First-principles data

r²SCAN run on H|Ge1Si1|H at +1% strain with 15×10¹² electrons per cm² finished: Stark shift of the gap = 17 meV